DFT results

Pd4Ni2Sn2Ge in Pm; GGA-PBEsol (remark: doubtful: the cell and its end members may not have kept one structure); E_mix (ref. Pd4Ni2Ge3 and Pd4Ni2Sn3, both Amm2): 28.91 meV atom⁻¹